DFT results

ordered ZnSe0.5Te0.5, 2D sheet by MACE-MPA-0 (machine-learned potential) -> formation energy -0.29 eV/atom
Ag5InAsO6 in P312 by MACE-MPA-0 (machine-learned potential) -> formation energy -0.76 eV/atom
tetragonal Pb2NbSnS6 in P4/mmm by DFT (PBE) -> formation energy -0.33 eV/atom
trigonal CuCo2Ni in P3m1 by PET-OMat-S (machine-learned potential) -> formation energy 0.04 eV/atom
hexagonal La3Hg in P6_3/mmc by PET-OMat-S (machine-learned potential) -> formation energy -0.20 eV/atom
monoclinic ordered Pt2Ge0.5Si0.5 in C2/m by DFT (PBE) -> formation energy -0.38 eV/atom
TiPtS2Se2 in P2/m by r2SCAN+D3(BJ)+SOC (remark: doubtful: it includes the strain energy of another functional's geometry) -> formation energy -0.88 eV/atom
rhombohedral Y2CoAl6Si4 in R-3m by DFT (PBE) -> formation energy -0.40 eV/atom
Cd6S3SeTe2 in Pmm2 by DFT (PBEsol) -> formation energy -0.50 eV/atom
rhombohedral SrAl2ZrO6 in R32 by SCAN (remark: doubtful: it includes the strain energy of another functional's geometry) -> formation energy -3.39 eV/atom
tetragonal YScO3 (yttrium orthoscandate) in I4/mcm by DFT (PBEsol) -> formation energy -3.47 eV/atom
hexagonal Lu3NTe3 in P-62m by DFT (r2SCAN) (remark: doubtful: it includes the strain energy of another functional's geometry) -> formation energy -1.53 eV/atom
rhombohedral AuBO2 in R-3m by DFT (PBE) -> formation energy -0.48 eV/atom
trigonal InGa2BN4 in P3m1 by PET-MAD-S 1.6 (machine-learned potential) -> formation energy -0.29 eV/atom
WMo3Se2Te6 in P3m1 by PET-OMat-S (machine-learned potential) (remark: doubtful: it includes the strain energy of another functional's geometry) -> formation energy -0.30 eV/atom
Ta2AsP in Imm2 by DFT (PBE) -> formation energy -0.74 eV/atom